Task: estimate the r2SCAN-L result for Ta5Mo [Cmmm] (4 GPa).
Answer: calculated energy band gap 0.00 eV

Task: estimate the r2SCAN result for cubic Ba2BiTaO6 [Fm-3m].
Answer: orientationally averaged effective hole mass (harmonic average) 0.354 m_0

Task: estimate the HSE06 result for Zr3Pd [Pm-3n].
Answer: calculated energy band gap 0.00 eV

Task: estimate the SevenNet-0 (machine-learned potential) result for Y3PtLi2 [P-3m1].
Answer: c44 17.14 GPa, νH 0.377, speed of sound (longitudinal, polycrystalline) 3.538 km s⁻¹, transverse acoustic velocity vT in polycrystalline form 1.574 km s⁻¹ and θD from the mean sound velocity 185.3 K